Mg<sub>2</sub>Ni<sub>3</sub>Zn (space group R-3m) was studied in r²SCAN, from the optical spectrum, where its free-carrier plasma energy equals 4.55 eV.
MgHf<sub>5</sub>N<sub>6</sub> (space group C2/m) was studied in r²SCAN, from the optical spectrum, where its free-carrier plasma energy equals 6.05 eV.